Calculated properties

FePSe (P2_1/c) by r2SCAN -> shear modulus μ 126 GPa, Young's modulus 293 GPa
CsZr3F13 (P63mc) by r2SCAN -> shear modulus μ 21 GPa, Young's modulus 54 GPa
IInPbTe (Pmm2) by r²SCAN+rVV10 -> shear modulus μ 10 GPa, Young's modulus 26 GPa
As2Ca2HgPt (Pmmn) by r2SCAN -> shear modulus μ 20 GPa, Young's modulus 54 GPa
HfAsTe (Immm) by r2SCAN -> shear modulus μ 50 GPa, Young's modulus 122 GPa
Ra2BiAlO6 (Fm-3m) by r2SCAN -> shear modulus μ 81 GPa, Young's modulus 203 GPa
Al8Mn4Y (I4/mmm) by r2SCAN -> shear modulus μ 83 GPa, Young's modulus 193 GPa
Fe11Co2Pd3 (Pm-3m) by r2SCAN -> shear modulus μ 78 GPa, Young's modulus 204 GPa